{"formula": "gas-phase dissociative electron attachment e⁻ + GeH2(tBu) → GeH2⁻ + tBu", "xc": "PBE0-D3(BJ)//ωB97X-D3(BJ)", "remark": "not checked against measurements", "thermochemical threshold at 0 K [eV]": 0.63}
{"formula": "bare Al(110) following oxygen adsorption, 4.4 × 10¹⁴ cm⁻² O added", "case": "reaction 1/2 O2(g) → O(surface), surface area of 0.90 nm² per cell", "xc": "rev-vdW-DF2//r²SCAN+rVV10", "remark": "r2SCAN+rVV10 missed its lab check; a rebuilt layer, which a real surface needn't reach", "integral reaction energy at this coverage, averaged from zero coverage [eV]": -4.46, "average reaction energy from 2.2 per nm² to this coverage [eV]": -4.75}
{"formula": "Ta in place of one Mo atom 2.4 Å below the Si-terminated Mo3Si(110) surface", "xc": "rev-vdW-DF2", "vertical offset of Ta above the highest atoms of the clean substrate [Å]": -2.35, "off-center displacement of Ta [Å]": 0.03, "distance from the tantalum atom to its nearest molybdenum neighbor [Å]": 2.53, "distance from the tantalum atom to its nearest silicon neighbor [Å]": 2.58, "Ta Bader charge [e]": 0.71, "maximum host-atom displacement [Å]": 0.07}
{"formula": "InGaZnO4 (amorphous, low density, 5.24 g/cm³)", "case": "24 In atoms, defect-free, melt-quenched sample 3", "xc": "r2SCAN", "remark": "such values missed their lab check, which had only other elements; a learned potential made the glass", "average absolute nuclear quadrupole coupling constant C_Q of ¹¹⁵In across all sites [MHz]": 226, "average absolute ¹¹⁵In NQCC (C_Q) across the 15 sites bonded to 5 O atoms [MHz]": 243, "average absolute ¹¹⁵In NQCC (C_Q) across the 7 sites bonded to 6 O atoms [MHz]": 178}
{"formula": "Si (silicon)", "sg": "No. 227", "case": "constant hydrostatic P = −2 GPa, (111)[11-2] shear, other σ_ij relaxed, stress and strain referenced to the state under P alone", "xc": "r2SCAN", "strain enthalpy at 21% shear strain [meV/atom]": 136.4, "strain enthalpy at 24.5% shear strain [meV/atom]": 176.5, "strain enthalpy at 28% shear strain [meV/atom]": 218.7, "strain enthalpy at 31.5% shear strain [meV/atom]": 262.9, "strain enthalpy at 35% shear strain [meV/atom]": 307.9, "strain enthalpy at 38.5% shear strain [meV/atom]": 352.4}
{"formula": "Sn-doped polar orthorhombic (Pca2_1) HfO2 with Sn on 6.25% of the cation sites and uncompensated vacancies on 3.12% of the O sites", "case": "0 GPa, Hf30Sn2O62 quasirandom supercell, single configuration", "xc": "LDA", "remark": "not checked against measurements", "average clamped static dielectric constant": 22.3, "orientationally averaged ε_∞": 5.38, "static dielectric constant for E ∥ a (long axis), clamped cell": 20.3, "clamped static relative permittivity along b": 23.9, "static dielectric constant parallel to the polarization axis c at constant strain": 22.6}
{"formula": "slab model of the monoclinic HfO2 (111) surface (P21/c, free-standing, 2 cation layers)", "case": "H2O coverage of 4 per 49 Å² on each side", "xc": "one-shot HSE06 on r²SCAN+rVV10 orbitals and geometries", "remark": "not checked against measurements; sensitive to the arrangement of H; the k-mesh can miss a band edge", "E_vac − E_CBM(bulk) averaged over both faces [eV]": 1.38}
{"formula": "amorphous oxide of gallium and zinc, metal atomic ratio 1:2", "xc": "HSE06", "remark": "a learned potential made the glass", "VBM projected onto Ga, as a share of the total [%]": 1, "VBM projected onto Zn, as a share of the total [%]": 18, "VBM projected onto O, as a share of the total [%]": 81}
{"formula": "one Sb atom on free-standing monolayer 1H-MoS2 with a 21.8° tilt boundary of pentagons and heptagons, with Mo-Mo bonds", "xc": "HSE06+rVV10 on r²SCAN+rVV10 geometries", "remark": "the same calculation in r2SCAN+rVV10 missed its lab check", "binding energy at the most stable site, relative to the free atom (positive = bound) [eV]": 2.59, "lowest-energy-site energy with respect to an adatom on the pristine monolayer [eV]": -2.29}
{"formula": "alpha-quartz silica", "sg": "No. 154", "case": "defect pair of a substitutional P impurity at the Si site and a substitutional C impurity at the O site (P_Si–C_O), spin-1/2 center with charge 0 and roughly C1 symmetry", "xc": "PBEsol on HSE06 geometries", "integrated spin density summed over all C sites [electrons]": 0.75, "integrated spin density summed over all O sites [electrons]": 0.16, "integrated spin density summed over all P sites [electrons]": 0.06, "integrated spin density summed over all Si sites [electrons]": 0.03}
{"formula": "bis(N,N'-diisopropylacetamidinato)iron adsorbed on bare Cu(111)", "case": "coverage 0.67 per nm², intact", "xc": "r²SCAN+rVV10", "remark": "this method missed its lab check; partly dissociated, with a bond stretched by over 18%", "adsorption energy, negative when adsorption is favourable [eV]": -2.16}
{"formula": "gas-phase reaction e + MoCl4I → MoCl3I + Cl⁺ + 2e", "xc": "ωB97M-V//ωB97X-D3(BJ)", "remark": "not checked against measurements", "thermochemical threshold at 0 K [eV]": 14.72}
{"formula": "4H-SiC(0001), with one H on each top Si atom", "case": "band of the Si-H stretch of SiH bonded to three C (5 modes per cell) at the reacting site before the step Si-H* + MoO2Cl2 → Si-MoO2Cl* + HCl, 1.0 nm² cell", "xc": "rev-vdW-DF2", "mean bond distance of the stretching bonds [Å]": 1.502}
{"formula": "water-induced Si–Ge bond scission in aqueous SiH(GeH3)2-GeH3 (a molecular model of SiGe)", "case": "associative route in pure H₂O, 3 explicit waters in addition to the reactants", "xc": "ωB97M-V/SMD//B3LYP-D4", "remark": "this method missed its lab check; in ωB97M-V/SMD it lies below a neighboring minimum, so is no barrier from that side", "relative Gibbs free energy of TS1 (Si-O bond forming and 2 H transfers, 25 °C, separated reactants set to zero) [kJ mol⁻¹]": 118.6, "G(TS2) − G(separated reactants) for the Si–Ge bond-breaking step at 25 °C [kJ mol⁻¹]": 119.4}
{"formula": "noncentrosymmetric orthorhombic Pca2₁ polymorph of Hf0.5Zr0.5O2", "case": "(101) growth plane, -3% biaxial strain, disorder represented by a single quasi-random Hf16Zr16O64 supercell", "xc": "HSE06 on r²SCAN+rVV10 geometries", "remark": "not checked against measurements", "calculated E_gap [eV]": 5.77}
{"formula": "*SiBr → *Br + *Si on Mo(110), Si precoverage 14.3 atoms/nm²", "case": "in-plane cell area 1.12 nm²", "xc": "r²SCAN+rVV10//rev-vdW-DF2", "remark": "the same calculation in rev-vdW-DF2 missed its lab check on clean surfaces' barriers; the surface itself rearranges; a lower path, on which other bonds change too, may exist", "forward activation barrier from the adsorbed reactant [eV]": 0.90}